Calculated properties

Q: What does DFT-HSE06 give for Ni3Ag3Ga2 (space group Pmmm)?
A: The formation energy from the elements is 0.0 eV per atom.